{"compound": "OsW2B2", "space_group": "No. 58", "system": "r2SCAN-optimized geometry with lattice parameters c < a < b", "method": "HSE06 + Boltzmann transport with a constant relaxation time", "remark": "the same calculation in r2SCAN missed its lab check on Hall coefficients for a constant mean free path; the mean Hall coefficient's sign depends on the scattering that is assumed", "ordinary weak-field Hall coefficient at 295 K (negative if electron-like) (field along a) [×10⁻¹⁰ m³/C]": -0.949, "ordinary weak-field Hall coefficient at 295 K (negative if electron-like) (field along b) [×10⁻¹⁰ m³/C]": -1.68, "ordinary weak-field Hall coefficient at 295 K (negative if electron-like) (field along c) [×10⁻¹⁰ m³/C]": -1.60, "ordinary weak-field Hall coefficient at 295 K (negative if electron-like) (averaged over directions) [×10⁻¹⁰ m³/C]": -1.41}
{"compound": "NiHfGe", "space_group": "No. 62", "system": "r2SCAN-optimized geometry with lattice parameters b < a < c", "method": "HSE06 + Boltzmann transport with a constant mean free path", "remark": "the same calculation in r2SCAN missed its lab check; its Fermi surface is small, so slight doping could change this greatly; so anisotropic that a polycrystal's value can lie far from the mean", "ordinary weak-field Hall coefficient at 295 K (negative if electron-like) (field along a) [×10⁻¹⁰ m³/C]": -290, "ordinary weak-field Hall coefficient at 295 K (negative if electron-like) (field along b) [×10⁻¹⁰ m³/C]": 68.1, "ordinary weak-field Hall coefficient at 295 K (negative if electron-like) (field along c) [×10⁻¹⁰ m³/C]": 138, "ordinary weak-field Hall coefficient at 295 K (negative if electron-like) (averaged over directions) [×10⁻¹⁰ m³/C]": -27.9}
{"compound": "Cd2PdSr", "space_group": "No. 63", "system": "r2SCAN-optimized geometry with lattice parameters a < c < b", "method": "PBEsol + Boltzmann transport with a constant relaxation time", "remark": "the same calculation in r2SCAN missed its lab check on Hall coefficients for a constant mean free path; the mean Hall coefficient's sign depends on the scattering that is assumed; so anisotropic that a polycrystal's value can lie far from the mean", "ordinary weak-field Hall coefficient at 295 K (negative if electron-like) (field along a) [×10⁻¹⁰ m³/C]": -1.35, "ordinary weak-field Hall coefficient at 295 K (negative if electron-like) (field along b) [×10⁻¹⁰ m³/C]": 1.33, "ordinary weak-field Hall coefficient at 295 K (negative if electron-like) (field along c) [×10⁻¹⁰ m³/C]": 1.32, "ordinary weak-field Hall coefficient at 295 K (negative if electron-like) (averaged over directions) [×10⁻¹⁰ m³/C]": 0.435}
{"compound": "MnP-type PtGe", "space_group": "Pnma", "system": "r2SCAN structure, axes b < a < c", "method": "r²SCAN + Boltzmann transport with a constant mean free path", "remark": "this method missed its lab check; the mean Hall coefficient's sign depends on the scattering that is assumed; the bands' parts of the mean Hall coefficient nearly cancel, so unequal scattering could change even its sign", "ordinary weak-field Hall coefficient at 295 K (negative if electron-like) (field along a) [×10⁻¹⁰ m³/C]": -0.009, "ordinary weak-field Hall coefficient at 295 K (negative if electron-like) (field along b) [×10⁻¹⁰ m³/C]": -3.15, "ordinary weak-field Hall coefficient at 295 K (negative if electron-like) (field along c) [×10⁻¹⁰ m³/C]": 0.108, "ordinary weak-field Hall coefficient at 295 K (negative if electron-like) (averaged over directions) [×10⁻¹⁰ m³/C]": -1.02}